First-principles data

Mo(110), with half a layer of O in threefold hollows (2×1), surface Mo atom (bonded to O and 10 Mo, and to O of the adsorbate; 1.1 Å below the adsorbate-free surface's top heavy atom) beside intact adsorbed HCOOH, coverage 0.89 per nm²
functional: r2SCAN on r2SCAN+rVV10 geometries
remark: at best metastable, as a reacted form is lower
ground-state Bader charge of Mo: 0.51 e
Bader charge on Mo in the core-hole state, including the charge of the hole: 0.07 e